First-principles data

crystal; symmetry; theory; remark; mixing enthalpy with respect to R3̄m Sr₂TeBr₂ and R3̄m Ba₂TeBr₂ [meV/atom]
Ba3SrTe2Br4; Pm; r²SCAN0; doubtful: it includes the strain energy of another functional's geometry; 4.072